Calculated properties

Formula  Symmetry  System  Functional  Remark  Result
CdAlNO  Pmc21  -  DFT-LDA  -  calculated electronic band gap 0.75 eV
In4N3P  P3m1  -  BEEF-vdW  -  density of states within about 0.2 eV of the Fermi energy 0.096 states/eV per atom
Zr3RuAl3Sn2  P-62m  -  MACE-MPA-0 (machine-learned potential)  -  G_VRH 39.08 GPa; aggregate Young's modulus Y (VRH) 103.4 GPa; C11 131.7 GPa; C12 84.98 GPa; C13 73.42 GPa; C33 146.6 GPa
ordered ScIn0.5Ga0.5O3  P-3m1  -  MACE-MPA-0 (machine-learned potential)  -  atomic volume 12.6 Å3/atom
Ga4P2BiSb  P-4m2  -  PET-OMAD-S (machine-learned potential)  -  lowest optical phonon frequency at Γ (imaginary shown as negative) 41.13 cm-1
SrMgAu2Si2  P-3m1  -  hybrid DFT (HSE06)  -  B0 78 GPa
LiNi  R-3m  -  optB86b-vdW  doubtful: the average over energy may be far from the value at the Fermi level itself, and can even change the other way  density of states within about 0.2 eV of the Fermi energy 0.891 states/eV per atom
ordered Sc2As0.5Sb0.5Bi  P2/m  -  r2SCAN+SOC  doubtful: it includes the strain energy of another functional's geometry  formation energy from the elements -1.08 eV/atom
TiAs  P63/mmc  7.5 GPa  hybrid DFT (HSE06)  -  calculated electronic band gap 0.00 eV
CdHg2S3  Imm2  -  DFT-LDA  doubtful: it includes the strain energy of another functional's geometry  formation energy from the elements -0.37 eV/atom
CaO2  Immm  -  HISS  -  calculated electronic band gap 5.44 eV
BeNa2SnS4  I-4  -  HSE06+BSE  -  lowest direct exciton binding energy 0.367 eV; lowest bright exciton energy 3.079 eV; index of refraction at 589 nm (excitons included) 2.404
Pd2Cl3F5  Cm  -  DFT (PBEsol)  -  atomic volume 15.8 Å3/atom
Ba2Hg3Ga  Pmm2  with the lattice vectors of Ba2Ag3Ga  BEEF-vdW  doubtful  density of states within about 0.2 eV of the Fermi energy 0.742 states/eV per atom
3R-CuInO2  -  +1% [0001] uniaxial strain  evGW@r2SCAN  -  calculated lowest direct band-gap energy E_dir 2.780 eV
ordered Mg0.5Zn0.5S  P-4m2  -  DFT-LDA  -  formation energy from the elements -1.20 eV/atom